We ran HSE06@PBE on a (100) slab of ordered GaP0.5As0.5 (about 8 Å thick ({11-20} on the underlying hexagonal axes), with N for the outermost As) and found that its conduction band minimum below the vacuum level is 3.78 eV.